Computed values

Q: What does r2SCAN give for orthorhombic Nb$_{2}$LiO$_{5}$ (Pmmn)?
A: The energy of formation is -2.69 eV per atom.

Task: estimate the MACE-MPA-0 (machine-learned potential) result for Sr2OI2 (Ibam).
Answer: energy of formation -2.31 eV per atom

Task: estimate the AM05 result for monoclinic Zn$_{6}$CdMgO$_{8}$ (Pm).
Answer: energy of formation -1.51 eV per atom

Task: estimate the r2SCAN result for orthorhombic Zn$_{2}$CuNi (Pmmm) (remark: doubtful: it includes the strain energy of another functional's geometry).
Answer: energy of formation -0.17 eV per atom

Q: What does PBE give for an ultrathin sheet of NbWTe3Se (remark: doubtful: it includes the strain energy of another functional's geometry)?
A: The energy of formation is -0.34 eV per atom.

Q: What does PET-MAD-S 1.6 (machine-learned potential) give for tetragonal TiW$_{2}$Ta$_{2}$C$_{5}$ (I4/mmm)?
A: The energy of formation is -0.45 eV per atom.

Task: estimate the PBE result for orthorhombic SiGeO$_{4}$ (C222$_{1}$).
Answer: energy of formation -2.18 eV per atom

Q: What does PBEsol give for Na3AsSe4 (P-421c)?
A: The energy of formation is -0.68 eV per atom.

Q: What does r²SCAN+D3(BJ)-ATM give for orthorhombic NbTiGeSi$_{3}$ (C222)?
A: The energy of formation is -0.51 eV per atom.

Task: estimate the PET-MAD-S 1.6 (machine-learned potential) result for Al6NP2As3 (Cm).
Answer: energy of formation -0.64 eV per atom

Q: What does LDA give for monoclinic Ga$_{3}$AlIn$_{4}$S$_{3}$Se$_{5}$ (Pm)?
A: The energy of formation is -0.60 eV per atom.

Task: estimate the revPBE result for θ-aluminum(III) oxide (C2/m) (remark: doubtful: it includes the strain energy of another functional's geometry).
Answer: energy of formation -2.75 eV per atom
In experiments on Al2O3 (phase not stated), the formation enthalpy is -1676 kJ/mol (298.15 K).